DFT results

Ba<sub>2</sub>SrAg<sub>12</sub> (space group Fmmm) by GGA-PBEsol => ΔE<sub>f</sub> -0.10 eV per atom
RuSnPb<sub>7</sub> (space group P-6) by GGA-PBEsol => volume 27.1 Å^3/atom
Ca2TiPt3Si4 (space group P-4m2) by r2SCAN+D3(BJ)-ATM => electronic density of states near the Fermi level (within about 0.4 eV) 0.446 states/eV per atom
SrCa<sub>3</sub>O<sub>12</sub> (space group C2) by MACE-MPA-0 (machine-learned potential) => volume 13.1 Å^3/atom
BaPdAg<sub>2</sub>In<sub>4</sub> (space group R-3m) by r²SCAN => ΔE<sub>f</sub> -0.36 eV per atom
Sc<sub>2</sub>Pd<sub>2</sub>Ge (space group C2/c), gold dopant on a palladium site (AuPd), on 1 of 12 sublattice sites by HSE => substitution energy E<sub>sub</sub> 0.61 eV
SrCa<sub>3</sub>Pt<sub>2</sub>Pd (space group R3m) by PET-OMat-S (machine-learned potential) => ΔE<sub>f</sub> -0.75 eV per atom
KO2Cl (space group Cmcm), Se substituting for Cl, 1 in 8 by HSE => calculated largest eigenvalue gap in the neighborhood of the Fermi level 2.117 eV, calculated HOMO-LUMO gap 2.117 eV, total spin moment m<sub>s</sub> of the cell 1 μB
MnCu<sub>2</sub>TeO<sub>6</sub> (space group R3), neutral copper monovacancy (VCu) (3-fold site), simulation box of 40 atoms by LDA => total spin moment m<sub>s</sub> of the cell 5 μB, largest local spin magnetic moment μ<sub>spin</sub> 2.374 μB
rock-salt MgSe (space group Fm-3m), Ni substituting for Mg, 1 in 27 by HSE => substitution energy E<sub>sub</sub> 1.81 eV
Zr<sub>2</sub>Rh<sub>2</sub>Au (space group P4/mbm), (100) face, 11.0 Å thin film by HSE (remark: doubtful: the cells may differ in a second way, such as a distortion that only some of them made, so their differences needn't come from the stated change) => electronic density of states near the Fermi level (within about 0.2 eV) 0.406 states/eV per atom
TaPt<sub>2</sub> (space group Pnma), (001) face, 8.5 Å thin film by GGA-PBEsol => specific surface energy 2.44 J/m^2